Calculated properties

intermetallic PtAg$_3$ (Pm-3m), at 4 GPa | SCAN (remark: doubtful) | near-Fermi-level density of states (DOS, window half-width ≈ 0.2 eV) 0.265 states/eV per atom
intermetallic CuGaZn (P4/nmm) | r2SCAN meta-GGA | near-Fermi-level density of states (DOS, window half-width ≈ 0.2 eV) 0.306 states/eV per atom | direction-averaged Drude plasma frequency 8.746 eV | bare in-plane plasma frequency ω$_p$,ab 9.069 eV | Drude plasma energy ħω_p along the c axis 8.063 eV | orientationally averaged ρλ figure of merit 8.104 10⁻¹⁶ Ω m² | in-plane ρλ product 7.606 10⁻¹⁶ Ω m²
intermetallic Ag$_4$ZnCuAl$_2$ (Cmmm), same cell size and shape as Pd$_4$ZnCuAl$_2$ | r2SCAN meta-GGA | near-Fermi-level density of states (DOS, window half-width ≈ 0.2 eV) 0.212 states/eV per atom
NiGaAl (F-43m) | DFT-LDA | near-Fermi-level density of states (DOS, window half-width ≈ 0.2 eV) 0.404 states/eV per atom | ⟨v$_F$⟩ 9.544 10⁵ m/s